DFT results

Task: estimate the DFT-PBEsol result for zinc on the iron site in NbFeNiGa (space group I-4m2) (1 in 8) (remark: doubtful).
Answer: largest spin moment on one atom 0.109 μB

Q: What does TM give for K2CuNiF6 (space group I4/mmm) (remark: doubtful)?
A: The largest spin moment on one atom is 1.538 μB.

Q: What does HLE16 give for antimony on the tellurium site in Ba2Ag2SeTeF2 (space group P4mm) (1 in 4)?
A: The largest spin moment on one atom is 0.279 μB.

Q: What does HISS give for the ThCrS3 (001) surface (space group Pnma) (8.8 Å film) (remark: not the ground state)?
A: The largest spin moment on one atom is 3.442 μB.

Task: estimate the PBEsol+SOC result for the (10-10) surface of URhIn (space group P-62m) (6.2 Å film) (remark: doubtful: differences from other cells or methods may come from unequal k-meshes, smearings or other settings).
Answer: largest spin moment on one atom 2.015 μB and largest orbital moment on one atom, in size 3.200 μB

Q: What does HSE12s give for the Ti2VO6 (100) surface (space group Pnnm) (7.0 Å film)?
A: The largest spin moment on one atom is 0.833 μB.

Q: What does DFT-r2SCAN give for the CaIrO3-type NaCoF3 (110) surface (8.5 Å film)?
A: The largest spin moment on one atom is 2.688 μB.

Q: What does DFT-PBEsol give for ZnIn11As10Sb2 (space group Fmm2) (remark: doubtful)?
A: The largest spin moment on one atom is 0.043 μB.

Q: What does DFT-PBEsol give for the Ni2Ge3O8 (110) surface (space group C2/m) (14.6 Å film)?
A: The largest spin moment on one atom is 1.559 μB.

Q: What does DFT-PBEsol give for Gd2Bi2S3O3 (space group Cm)?
A: The largest spin moment on one atom is 6.770 μB.

Task: estimate the DFT (LDA) result for potassium chromite (KCrO2) (space group P63/mmc) (remark: not the ground state).
Answer: largest spin moment on one atom 3.043 μB

Q: What does HLE17 give for copper metasilicate (CuSiO3) (space group Pmma) (remark: not the ground state)?
A: The largest spin moment on one atom is 0.622 μB.

Q: What does DFT-r2SCAN give for molybdenum on the zinc site in zinc silicate phase II (1 in 16) (remark: doubtful: two programs disagree under PBEsol)?
A: The largest spin moment on one atom is 2.368 μB.

Q: What does AM05 give for Y2VO5 (space group C2/c)?
A: The largest spin moment on one atom is 0.871 μB.

Q: What does HISS give for MnAsSe (space group P21/c)?
A: The largest spin moment on one atom is 2.431 μB.

Q: What does HSEsol give for Mg2Cr2O7 (space group C2/m)?
A: The largest spin moment on one atom is 1.010 μB.